Computed values

According to rev-vdW-DF2, Fe_Pd point defect in a free-standing Cairo-pentagonal PdSe2 monolayer (remark: such values missed their lab check) has an E(1+/0) - E_VBM of -0.17 eV, an E_CBM - E(1+/0) of 1.56 eV, a position of the +1/0 defect transition level relative to E_vac of -5.77 eV, an E(0/1-) - E_VBM of 1.33 eV, an E_CBM - E(0/1-) of 0.06 eV and a position of the 0/-1 defect transition level relative to E_vac of -4.27 eV.

At the r2SCAN level, a regular Si-Si bond with added F near the interface of SiO2 on relaxed Si0.25Ge0.75(001) (0.7 Å into the Si0.25Ge0.75 from interface 2) (remark: one site in one model; shallow levels aren't counted; the passivant doesn't stay bonded at the defect; the defect moves or rebonds away from this site) shows a thermodynamically stable charge state for all Fermi levels in the Si0.25Ge0.75 gap of -1 e.

According to harmonic transition-state theory on r2SCAN+rVV10//rev-vdW-DF2, the reaction Mo(N(CH3)2)4* → Mo(N(CH3)2)3* + N(CH3)2* on Si-terminated tetragonal MoSi2(112) precovered with 4.8 H per nm² (in-plane cell area 1.65 nm²) (remark: the same calculation in rev-vdW-DF2 missed its lab check on clean surfaces' barriers; the saddle has no imaginary mode on a rigid slab; the surface itself rearranges; any barrier to entering the layer is left out; may be too fast, as any rise to the separated fragments isn't counted) has a log10 of the reactive sticking coefficient at 300 °C, neglecting site blocking by the layer of 0.0.

According to r2SCAN+rVV10, a freestanding (101)-oriented tetragonal HfO2 (P42/nmc) thin film with a thickness of 6 cation layers (indexed on a 3.6 × 3.6 × 5.2 Å cell, with 2 H2O taken up on each face, doped with 2 N for O and 1 O vacancy per 45 Å² cell, dopants in the middle layers) (remark: not checked against measurements) has an energy of solution of nitrogen from NH3, releasing H2O of 2.619 eV per N.

According to rev-vdW-DF2, the band of the antisymmetric Si-O stretch of O bonded to C and Si (mixed with the O-C stretch of CH3 bonded to O; one mode per cell) at the reacting site after the step Si-H* + Si(nPr)(OMe)3 → Si-Si(nPr)(OMe)2* + MeOH on 2×1-reconstructed (100) face of silicon with one hydrogen atom chemisorbed on every dimer atom (in-plane cell area of 1.2 nm²) (remark: not checked against measurements; the product may have lower forms) has an IR band intensity per simulation cell (electric field along the surface normal) of 1.4 km/mol.

At the LAK on r2SCAN geometries level, a Zn atom (bonded to 4 O at 1.92 to 2.04 Å) in amorphous In-Zn-O with In:Zn = 1:1 (defect-free, melt-quenched sample 5) (remark: such values missed their lab check; a learned potential made the glass) shows a ⁶⁷Zn NQCC (C_Q) of 21.7 MHz.

According to ωB97X-D3(BJ), the transition state of the gas-phase ligand exchange Rh(C2H4)2(acac) + Si2H6 → RhH(C2H4)2 + CH3C(O)CHC(CH3)OSiH2SiH3 (singlet path; acac: acetylacetonate) has a r_Si–O (forming bond) of 2.04 Å and a Mayer bond index for the forming Si-O bond of 0.46.

According to LAK on r2SCAN geometries, an O atom (bonded to 4 In; 3.46 Å from the defect) at an O vacancy (charge +2; the missing O was bonded to 4 In; nearest metals In at 2.2 Å, In at 2.4 Å, In at 2.5 Å, In at 2.5 Å and In at 3.0 Å) in amorphous In-Ga-Zn oxide (In:Ga:Zn = 3:2:1) (remark: such values missed their lab check; a learned potential made the glass) has a ¹⁷O quadrupolar coupling constant C_Q of -2.25 MHz.

At the ωB97M-V/SMD//B3LYP-D4 level, the third transition state in the aqueous cleavage of the Ge-Si bond of Ge(OH)2-Si on an edge of a ten-atom cage cut from silicon and capped with H, as on a (100) face, with Si elsewhere (a cluster model of SiGe) by HF (3 further explicit waters, etchant at 1 mol/L, associative path; at this point: 2 H transfers) shows an IAO partial charge of the central Ge of 1.39 e and an IAO charge q(Si) of the leaving atom of -0.18 e.

According to PBEsol ΔSCF on HSE06+D3(BJ) geometries, a Hf atom (bonded to 4 O at 1.94 to 2.16 Å, 1 H at 2.17 Å and 1 Se at 3.26 Å; bonded to the added H; 1.5 Å into the amorphous HfO2 from the interface) at an O vacancy with added H (charge +1; 1.9 Å into the amorphous HfO2 from the interface) in a stack of amorphous HfO2/monolayer WSe2 stack (remark: atoms' shifts narrowly missed their lab check; one small model of the interface; the frozen core made Hf's shifts 21% too large in test molecules) has a Hf 4f BE shift (reference: mean peak position inside the amorphous HfO2, defect absent) of 0.34 eV, an initial-state Hf 4f CLS vs. the mean line of the defect-free a-HfO2 interior of 0.64 eV and a final-state term in ΔEB(Hf 4f), taking the interior mean of the defect-free amorphous HfO2 as zero of -0.30 eV.

At the PBE0-D3(BJ)/SMD//B3LYP-D4 level, the aqueous cleavage of the Sn-O bond of Sn(OH)3-OSn(OH)3 (a cluster model of SnO2) by water (6 further explicit waters, in pure water, hydrolysis) (remark: this method missed its lab check; a structure keeps a stray imaginary mode; the metal has fewer neighbors than in many solids, so may react far more easily than its film; the metal may hold too few waters; ωB97M-V's barriers on metals are below measured ones; forms with a further bridge, which can be much lower, were left out) shows an activation free energy at 25 °C (largest rise from the reactants or any earlier minimum) of 51.3 kJ/mol and a log₁₀(k_TST/s⁻¹) per bond (pure H₂O, 25 °C) of 3.8.

According to HISS, Al_Zr defect near the interface between amorphous ZrO2 and the amorphous Al2O3 beneath it (d = 0.7 Å from interface 1 into a-ZrO2, local coordination 7 × O) (remark: one site in one model; includes a wider rearrangement of the stack; involves a charge at which the stack's own anions bond to each other; the same calculation in HSE06 missed its lab check) has a +1/-1 CTL referenced to the VBM of amorphous ZrO2 of 1.94 eV.

At the rev-vdW-DF2 level, the reaction H2* + Cl* → HCl* + H* on Al-terminated RuAl(100) precovered with 5.6 Cl per nm² (in-plane cell area 1.07 nm²) (remark: the search may have missed a lower arrangement of the layer) shows a H–H distance at the transition state (breaking bond) of 2.08 Å, a length of the forming H-Cl bond in the transition state of 1.33 Å, a ν_imag of the transition state (magnitude, slab frozen) of 349 cm⁻¹, a net Bader charge on the adsorbate in the activated complex of -0.75 e and a zero-point energy correction to the forward activation energy of -0.02 eV.

According to PBEsol on HSE06 geometries, Zn on Al's site next to a vacancy of O in α-Al2O3 (space group R-3c) (charge 0, spin 1/2, about C1 symmetry, nucleus: Al with 5 O at 1.80 to 1.96 Å, 3.33 Å from the atom with the most spin) (remark: the isotropic part lacks core polarization) has a ²⁷Al Fermi contact coupling A_iso of 39.3 MHz and a ²⁷Al anisotropic hyperfine constant b (A∥ = a + 2b) of 5.89 MHz.

At the HISS level, C on Hf's site near the interface of monoclinic HfO2(001) on amorphous SiO2 (in monoclinic HfO2, 0.4 Å from interface 2, at a 7-O coordinated site) (remark: one site in one model; includes a wider rearrangement of the stack; involves a charge at which the stack's own anions bond to each other; the same calculation in HSE06 missed its lab check) shows an Et − EV (+2/0, m-HfO2) of 1.57 eV.

At the r2SCAN + one-dimensional multiphonon theory with HSE06 coupling level, interstitial boron (B_i) in alpha-quartz SiO2 (overall spin moment 0 μB when the defect charge is +1, 1 μB when it is 0, metastable arrangement when it is +1) (remark: one charge is never the lowest (negative U); from an extrapolated curve; other routes probably dominate; such values missed their lab check badly, and real capture can be far faster) shows an electron capture cross section by direct multiphonon emission at 300 K for the defect in charge state +1 of 1.8e-15 cm².

According to PBEsol, nickel solute at the Σ7 CSL symmetric tilt boundary (321)[-111] in fcc rhodium (one segregated atom for every 0.81 nm² of boundary) (remark: only its sign in r2SCAN was checked against measurements) has a Rice-Wang embrittlement energy per solute atom, signed negative for embrittlers and positive for cohesion enhancers, solute at its lowest-energy site on either fracture surface of -0.16 eV.

According to BEEF-vdW on rev-vdW-DF2 geometries, an ordered monolayer of C6H6O (R-OH → RO* + ½ H2, R = phenyl) on bare W(110) substrate (4.72 molecules/nm², 2 per cell) (remark: not checked against measurements) has a work function of the surface without the monolayer of 5.07 eV.

At the LC-ωPBE-D3(BJ)/SMD//B3LYP-D4 level, the wet-chemical step in which aqueous OH⁻ breaks the Si-Br bond on post-halogen-etch silicon (modeled as the cluster Si(SiH3)3-Br) (direct reaction in 1 M etchant without forming an adduct, 2 extra explicit solvent waters) (remark: this method missed its lab check) shows a ΔGRC relative to isolated reactants (T = 25 °C) of 33.4 kJ/mol and a G(product complex) − G(separated reactants) at 25 °C of -88.3 kJ/mol.

According to LDA on r2SCAN+rVV10 geometries, an unsupported 6-cation-layer (100) slab cleaved from ferroelectric o-HfO2 (Pca21) (1×2 surface supercell, polar axis c, bare, 1 Ce on the Hf sublattice per 51 Å² cell, dopants in the outermost cation layer) (remark: not checked against measurements; includes a lasting rearrangement of the host) has a ΔE_sol per Ce, C1 CeO2 → m-HfO2 of -0.487 eV per Ce and a change in vacuum-level discontinuity on dopant incorporation (surface near the dopants minus remote surface) of -0.40 eV.

According to PBEsol on HSE06 geometries, a strontium–tungsten defect pair (SrHf–WHf) in ordered Hf0.5Zr0.5O2 (space group Pc, #7) (polar orthorhombic phase, Hf and Zr in alternate (001) planes, charge +1, spin 1/2, about C1 symmetry, nucleus: Sr with 8 O at 2.31 to 3.04 Å, part of the defect, 2.32 Å from the atom with the most spin) (remark: this charge is never the stable one; the isotropic part lacks core polarization) has an isotropic ⁸⁷Sr hyperfine coupling constant of -14.6 MHz and a ⁸⁷Sr anisotropic hyperfine coupling b (A∥ = a + 2b) of -6.92 MHz.

According to LAK on r2SCAN geometries, an O atom (bonded to 1 In, 2 Ga and 1 Zn; 2.51 Å from the defect) at an O vacancy (charge +2; the missing O was bonded to 2 In and 2 Ga; nearest metals In at 2.2 Å, Ga at 2.3 Å, Ga at 2.4 Å, In at 2.7 Å and Ga at 3.3 Å) in InGaZnO4 with an amorphous structure (remark: such values missed their lab check; a learned potential made the glass) has a ¹⁷O quadrupolar coupling constant C_Q of -3.41 MHz.

According to LAK with a full core hole on r2SCAN geometries, an O atom (neighbours Zn at 1.93 Å (which has 4 O), Zn at 1.98 Å (4 O), Zn at 1.99 Å (3 O), Zn at 2.23 Å (4 O); 3.94 Å from the defect) at an O vacancy (charge +2; the missing O was bonded to 4 Zn; nearest metals Zn at 2.0 Å, Zn at 2.2 Å, Zn at 2.6 Å, Zn at 2.9 Å and Zn at 3.3 Å) in amorphous Ga-Zn-O with Ga:Zn = 1:5 (remark: such values missed their lab check; a learned potential made the glass) has an O K-edge absorption onset shift relative to the same atom without the defect of 0.22 eV and a shift in the center of gravity of the O K-edge absorption relative to the same atom without the defect of 0.47 eV.

At the RPBE//r2SCAN+rVV10 level, the reaction CH3* + H* → CH2* + H2(g) (elimination from an adsorbed fragment; the group's H leaves with the other site's H) at the two atoms of one dimer (Si-CH3 and Si-H) on otherwise H-covered 3C-SiC(001)-2×1 (A = 1.52 nm² per surface cell) (remark: not checked against measurements; a structure isn't fully relaxed; its electronic state is in doubt) shows an energy change of reaction, final state = separated products of 3.14 eV and an energy required to desorb the gaseous product of -0.03 eV.

According to r2SCAN+rVV10, a surface N atom (bonded to H and Al, and to Si of the adsorbate; accepting 2 H bonds from N, donating an H bond to N; level with the adsorbate-free surface's top heavy atom) beside the adsorbed product of the step N-H* + SiH(NMe2)3 → N-SiH(NMe2)2* + HNMe2 on AlN(10-10), with one NH2 on each top Al and one H on each top N (coverage 1.08 per nm²) (remark: the product may have lower forms) has a N–H bond length of 1.02 Å, a N–Al bond length of 1.84 Å, a r(N_surf–Si_ads) of 1.71 Å, a shortest HB length rHB (H to acceptor, accepted from N–H) of 2.29 Å and a hydrogen-bond distance from the donated H to the N acceptor of 2.18 Å.

According to RPBE on r2SCAN geometries, vacancy-mediated calcium diffusion in NbAl3 (space group I4/mmm, #139) (substitutional on the Al site, paired with an Al vacancy, chemical potentials limited by the elemental phases or spontaneous vacancy formation, competing compounds neglected) (remark: the same calculation in r2SCAN missed its lab check; diffusion in real samples may be far faster) has a Q with thermal equilibrium vacancies (Nb-rich limit) of 2.78 eV and a Q with thermal equilibrium vacancies (Al-rich limit) of 3.34 eV.

At the BEEF-vdW on rev-vdW-DF2 geometries level, an ordered monolayer of the phosphonic acid C6H6F9O3P (R-PO(OH)2 → RPO3H* + H*, R = 1H,1H,2H,2H-perfluorohexyl, H* on a surface anion) on clean (101) facet of anatase-phase TiO2 (2.58 molecules/nm², 1 per cell) (remark: this kind of calculation missed its lab check; such changes were mostly too negative) shows a ΔΦ (vacuum level shift, no band bending) of 0.05 eV.

According to LAK on r2SCAN+rVV10 geometries, Mo-site-doped 2H-MoTe2 (P63/mmc) with an atomic ratio Re/(Mo + Re) of 2% (2.6×10²⁰ cm⁻³) (bulk, supercell with neutral dopants, fixed undoped r2SCAN+rVV10 lattice, Wyckoff site symmetry mm2, spin-orbit coupling omitted) (remark: not checked against measurements) has a computed band gap of the pristine host of 0.942 eV.

According to HSE06, a germanium–nitrogen defect pair (GeC–NC) in C (space group Fd-3m, #227) (charge 0, spin 1/2, about Cs symmetry, nucleus: Ge with 1 N at 1.73 Å and 3 C at 1.77 to 1.79 Å, part of the defect, 2.69 Å from the atom with the most spin) (remark: the isotropic part lacks core polarization) has an a_iso(⁷³Ge) of 0.94 MHz and a ⁷³Ge anisotropic hf coupling A_aniso (A∥ = A_iso + 2A_aniso) of 0.25 MHz.

At the r2SCAN+rVV10//rev-vdW-DF2 level, the reaction HCOOH* → COOH* + H* on Ru(10-15) precovered with 5.9 C2H5 per nm² (1.35 nm² cell) (remark: the same calculation in rev-vdW-DF2 missed its lab check on clean surfaces' barriers; the layer has a lower arrangement that the search missed; the search may have missed a lower arrangement of the layer; the clean surface's value is doubtful) shows a transition-state energy relative to that on the clean surface, both referenced to the gas phase of 1.28 eV.

According to r2SCAN on HSE06 geometries, Pt on Ga's site in wurtzite GaN (space group P63mc) (charge -1, spin 1, about C3v symmetry, nucleus: Ga with 4 N at 1.90 to 1.96 Å, 3.42 Å from the atom with the most spin, mean of 3 alike) has a ⁶⁹Ga nuclear quadrupole coupling eQV_zz/h of -12.2 MHz and a Voronoi spin population of the atom of 0.002 electrons.

According to harmonic transition-state theory on rev-vdW-DF2, the conversion of adsorbed Hf(NH)Br3 to adsorbed Hf(HBr)NBr2 on the Hf/N-terminated HfN(100) surface (remark: this method missed its lab check on barriers) has a 200 °C forward rate constant, log10(k/s⁻¹) of -20.0, a 300 °C forward rate constant, log10(k/s⁻¹) of -14.1, a 400 °C forward rate constant, log10(k/s⁻¹) of -9.9 and a base-10 logarithm of the reverse reaction rate constant in s⁻¹ at 300 °C of 11.6.